According to DFT-r2SCAN, stannite ZnCu₂SiTe₄ (001) has a surface energy of 0.38 J m⁻².

At the DFT-r2SCAN level, MoLa₆O₁₂ (space group R-3) shows an atomic volume of 16.0 Å^3/atom.

At the Boltzmann equation in the hybrid HSE06, with O's mass set to 26 level, InAuO₂ (space group P6₃/mmc) (temperature: 300, mass of: O, mass: 26.0) shows a relative coherence contribution to the lattice thermal conductivity at 300 K (BTE, HSE06, mass of one element modified) of 0.59 %, a four-phonon scattering fraction for heat-carrying phonons at 300 K (BTE, HSE06, one element's mass changed) of 8.9 %, a Λ50% of κL accumulation (300 K, BTE, HSE06, one element's mass changed) of 116.2 nm, a HSE06 phonon BTE thermal conductivity in the a direction at 300 K with a modified mass for one atomic species of 16.74 W/mK, a lattice thermal conductivity along the b axis at 300 K from the Boltzmann transport equation in HSE06 with the atomic mass of one element changed of 16.74 W/mK and a c-axis κL at 300 K (HSE06, phonon BTE, one element's mass modified) of 33.37 W/mK.

At the r²SCAN+rVV10 level, AgBaTeF (space group P4/nmm) shows a shear modulus G of 18 GPa and an elastic modulus (E) of 49 GPa.

According to r²SCAN with independent particles and HSE06's gap, V₄Al₂O₉ (space group P-3c1) has an ion-clamped dielectric constant within the independent-particle approximation (IPA) of 6.25, a maximum theoretical power conversion efficiency (PCE) of a solar absorber layer 30 nm thick of 12.92 % and an optical absorption coefficient α at 589 nm of 0.00 per μm.

At the DFT-r2SCAN level, ordered PbSe₀.₅S₀.₅ (space group R-3m) shows a ρ of 7.78 g/cm3, a decomposition energy ΔEd (compound minus competing phases) of 5 meV/atom and an atomisation energy per atom of 3.45 eV per atom.

According to DFT-r2SCAN, Zr4TiN5 (space group I4/m) has a minimum plasma energy over polarizations of 7.31 eV, a plasma frequency anisotropy ωp,mid/ωp,max along the principal axes of 0.91, a flat-surface solar absorptance of 17 %, a daylight transmittance at a film thickness of 10 nm of 65 %, a Q_LSP (−ε′/ε″) at 633 nm of 4.55 and a R at 633 nm of 89 %.

According to DFT-r2SCAN, Al₈Mn₄La (101) (space group I4/mmm) has a surface energy of 1.51 J m⁻².

According to DFT-HSE06, Ga₂BaB₂O₇ (space group Cmcm) has a calculated Eg (direct) of 6.02 eV, a calculated band gap with SOC of 5.99 eV, a ρ of 4.55 g/cm3 and a decomposition energy ΔEd (compound minus competing phases) of -7 meV/atom.

At the DFT-r2SCAN level, Mn3Co20B6 (space group Fm-3m) shows a ρ of 8.21 g/cm3, a decomposition energy ΔEd (compound minus competing phases) of 45 meV/atom and an atomisation energy per atom of 4.98 eV per atom.

According to AMSET (on r²SCAN's bands), CsPaO3 (space group Pm-3m) (wavelength: 266, thickness: 1000, diameter: 30, bias: 2, gap: G0W0, bands: semilocal) has an electron drift mobility in the photodiode of 2.0 cm²/Vs and a hole mobility in the photodiode of 64.1 cm²/Vs.

At the DFT-r2SCAN level, AlGaTe₃ (space group Cc) shows a lattice thermal conductivity along the a axis at 300 K from the Boltzmann transport equation with r2SCAN of 4.29 W/mK, a κL along b at 300 K (r2SCAN, phonon BTE) of 3.28 W/mK, a phonon thermal conductivity along the c axis at 300 K from r2SCAN Boltzmann transport calculations of 4.95 W/mK, a thermal-conductivity-weighted median phonon mean free path at 300 K from r2SCAN BTE calculations of 100.2 nm, an isotopically pure average lattice thermal conductivity at 300 K (r2SCAN, BTE) of 4.22 W/mK and a four-phonon contribution to the total scattering rate of heat-carrying phonons at 300 K (BTE, r2SCAN) of 9.8 %.

According to r²SCAN+rVV10, PtNa₂Se₂ (001) (space group Cmc2₁) has a surface energy of 0.32 J m⁻².

At the DFT-r2SCAN level, AlMn₃V₂ (10-13) (space group P-3m1) shows a surface energy of 2.26 J m⁻².

At the DFT-r2SCAN level, SnCu₃ (space group P6₃/mmc) shows a magnetic moment of 0.00 μ_B/atom.

According to DFT-r2SCAN, Hf₄SiC₂ (space group Cmcm) has a ħω_p (r²SCAN) of 3.50 eV, a line resistivity at 8 nm linewidth and 300 K (square cross-section, r2SCAN) of 35.8 μΩ cm, an electrical resistivity due to phonon scattering at 77 K, calculated with Ziman's formula and the r2SCAN functional of 4.50 μΩ cm, a Drude momentum relaxation time at T = 300 K calculated with r²SCAN of 11.7 fs, a temperature coefficient of the phonon-limited resistivity at 300 K in r2SCAN of 0.408 % per K and a resistivity anisotropy ρ_max/ρ_min of 2.10.